DFT results

compound	system	method	remark	max. Xe depth relative to the highest host atom (positive below, negative above) [Å]	r_min(projectile–Pt) over the trajectory [Å]	maximum Pt recoil energy in the slab [eV]
Pt(111) without adsorbates	one impact of a neutral 14.3 eV Xe atom, 45° off normal, 0 K slab, initial line of flight 0.89 and 1.11 Å from two outermost-layer Pt atoms	r²SCAN molecular dynamics	one trajectory, not a mean	-1.77	1.95	6.02